(0001) cleavage through a layer of substitutional Co on Ru sites in ruthenium (Ru) [P6_3/mmc, hexagonal] (Co areal density 15.79 nm⁻², i.e. 1 per 2D primitive cell, uncharged cell, interlayer spacing 2.13 Å at the cut) was studied in r2SCAN+rVV10 on r2SCAN geometries (remark: not checked against measurements), where its rigid ΔW_sep per Co atom (doped minus pure crystal) equals -0.42 eV, its peak cohesive stress in unrelaxed cleavage, approximated by the stress at r2SCAN's peak-stress opening equals 34.7 GPa and its relative change in cohesive strength vs. the pure crystal (estimated at the r2SCAN peak-stress separation) equals -15.4 %.